GGA-PBEsol run on Zn2Cd5SSe6 (space group R3m, No. 160), (10-10)-plane biaxial strain: +4.5%, cell clamped out of plane (remark: doubtful: the gap is so narrow that the bands may be inverted) finished: electron effective mass m* = 0.05 m₀
GLLB-SC run on Pt3Ti3Ge2Si (space group I-4m2, No. 119) (remark: doubtful) finished: electron effective mass m* = 0.55 m₀
GGA-PBE run on half-Heusler ZnLiP, +1.5% [110] uniaxial strain finished: electron effective mass m* = 0.33 m₀
GGA-PBEsol run on CsCuCl3 (space group C2221), +0.5% biaxial strain in the (001) plane finished: electron effective mass m* = 3.85 m₀
GGA-PBEsol run on GeSiN2O (space group P2_1, No. 4), (100) biaxial strain, ε = +1.5% finished: electron effective mass m* = 0.41 m₀
GFN1-xTB (tight binding) run on AlB5N6 (space group Amm2), at 3 GPa finished: electron effective mass m* = 0.75 m₀
GGA-PBEsol run on RbGaO2 (space group Fd-3m), -1% biaxial strain in the (001) plane finished: electron effective mass m* = 0.31 m₀
GGA-PBEsol run on AlYLa2O6 (space group Fm-3m, No. 225) finished: electron effective mass m* = 0.63 m₀